| Compound | Case | Functional | Remark | Initial-state chemical shift of the Zn 1s binding energy from its mean in the defect-free film [eV] | Initial-state ΔBE(Zn 1s) vs. the same atom without the defect [eV] |
|---|---|---|---|---|---|
| amorphous In-Ga-Zn oxide (In:Ga:Zn = 1:3:6) | Zn atom (bonded to 5 O; 3.84 Å from the defect) at an O vacancy (charge 0; the missing O was bonded to 4 Zn; nearest metals Zn at 1.6 Å, Zn at 1.7 Å, Zn at 1.8 Å, Zn at 1.9 Å and Zn at 2.7 Å) | r²SCAN | not checked against measurements; a learned potential made the glass; with the core hole its sign may differ | 0.02 | 0.03 |
| amorphous InGaZnO4 | Zn atom (neighbours O at 1.92, 1.94, 1.96 and 2.15 Å; nearest metal In at 2.88 Å; 3.4 Å from the defect) at an O vacancy (charge +2; the missing O was bonded to 2 Ga and 1 Zn; nearest metals Zn at 1.8 Å, Ga at 2.2 Å, Ga at 2.3 Å, Zn at 2.9 Å and Zn at 3.4 Å) | r²SCAN | not checked against measurements; a learned potential made the glass; without the cell's charged background, about 0.2 eV higher per unit of positive charge; with the core hole its sign may differ | -0.03 | -0.83 |
| amorphous 3:1:2 indium-gallium-zinc oxide | Zn atom (bonded to 4 O; 3.44 Å from the defect) at interstitial H (charge +1; as a hydroxyl; nearest metals In at 2.6 Å, In at 2.6 Å, In at 2.7 Å, In at 3.1 Å and In at 3.3 Å) | r²SCAN | not checked against measurements; a learned potential made the glass; without the cell's charged background, about 0.2 eV higher per unit of positive charge; with the core hole its sign may differ | -0.33 | 0.02 |
| amorphous Ga-Zn oxide (Ga:Zn = 1:5) | Zn atom (bonded to 3 O and 1 H; to 4 O without the defect; 1.76 Å from the defect) at interstitial H (charge -1; as H on metal; nearest metals Zn at 1.7 Å, Zn at 1.8 Å, Zn at 2.6 Å, Zn at 3.3 Å and Zn at 3.3 Å) | r²SCAN | not checked against measurements; a learned potential made the glass; usually not the lowest form at this charge; without the cell's charged background, about 0.2 eV higher per unit of positive charge; with the core hole its sign may differ | 0.24 | 0.33 |
| amorphous In-Ga-Zn oxide (In:Ga:Zn = 1:3:2) | Zn atom (bonded to 4 O; 3.88 Å from the defect) at an O vacancy holding one H (charge -1; as H on metal; the missing O was bonded to 1 In, 1 Ga and 2 Zn; nearest metals Zn at 1.4 Å, Ga at 1.6 Å, Zn at 2.3 Å, In at 2.4 Å and Ga at 3.4 Å) | r²SCAN | not checked against measurements; a learned potential made the glass; it may ionize in a larger cell; metals trap two of the electrons, and in HSE06 such forms are almost never as stable as charge +1; without the cell's charged background, about 0.2 eV higher per unit of positive charge; with the core hole its sign may differ | -0.14 | 0.09 |
| amorphous 2:1:2 indium-gallium-zinc oxide | Zn atom (bonded to 4 O; 3.66 Å from the defect) at interstitial H (charge -1; as H on metal; nearest metals Zn at 1.8 Å, In at 1.9 Å, Zn at 2.4 Å, In at 3.3 Å and Zn at 3.4 Å) | r²SCAN | not checked against measurements; a learned potential made the glass; usually not the lowest form at this charge; without the cell's charged background, about 0.2 eV higher per unit of positive charge; with the core hole its sign may differ | 0.01 | -0.02 |
| amorphous In-Zn oxide (In:Zn = 1:3) | Zn atom (bonded to 4 O; 3.06 Å from the defect) at an O vacancy (charge 0; the missing O was bonded to 2 In and 1 Zn; nearest metals Zn at 1.6 Å, In at 1.9 Å, In at 2.3 Å, Zn at 2.7 Å and Zn at 3.1 Å) | r²SCAN | not checked against measurements; a learned potential made the glass; it may ionize in a larger cell; with the core hole its sign may differ | 0.17 | 0.09 |
| amorphous 5:1:6 indium-gallium-zinc oxide | Zn atom (neighbours O at 1.88, 1.94 and 2.11 Å; H at 1.62 Å; nearest metal Zn at 2.72 Å; 1.62 Å from the defect) at interstitial H (charge -1; as H on metal; nearest metals Zn at 1.6 Å, In at 2.0 Å, Zn at 3.0 Å, Ga at 3.1 Å and Zn at 3.2 Å) | r²SCAN | not checked against measurements; a learned potential made the glass; usually not the lowest form at this charge; without the cell's charged background, about 0.2 eV higher per unit of positive charge; with the core hole its sign may differ | 0.47 | 0.61 |